H1 Li1 Lu2 O3 (space group Immm, No. 71) | DFT (PBEsol) | static dielectric constant 31.2
3R-AgInO2, +2.4% uniaxial strain along [1-100], other dimensions held | DFT (PBEsol) | lowest optical phonon frequency at Γ (imaginary shown as negative) 84.71 cm⁻¹
Ba2AuSb (space group P4/mmm) | PET-OMat-S (machine-learned potential) | elastic Debye temperature θD 144.1 K
Ca1 Pd7 (space group Fm-3m, No. 225) | HSE12 | calculated band gap Eg 0.00 eV